First-principles data

## Al₂MgN₄Si [I-42m]
r2SCAN+rVV10 results
compression modulus: 204 GPa

## α-CoV2O6 [C2/m]
r2SCAN+U results
compression modulus: 60 GPa

## suzukiite (BaO₇Si₂V)
r2SCAN+U results
compression modulus: 101 GPa

## Zr2Mo3Co [P63/mmc]
r2SCAN results
compression modulus: 183 GPa

## F₅OSn₂ [C2/m]
r2SCAN results
compression modulus: 57 GPa

## ordered MgTe₀.₂₅Se₀.₇₅ [R3m]
r2SCAN+rVV10 results
compression modulus: 47 GPa

## P₁₄Sr₃ [P2₁/c]
r2SCAN results
compression modulus: 25 GPa

## ScMnRh2 [P4/mmm]
r2SCAN results
compression modulus: 159 GPa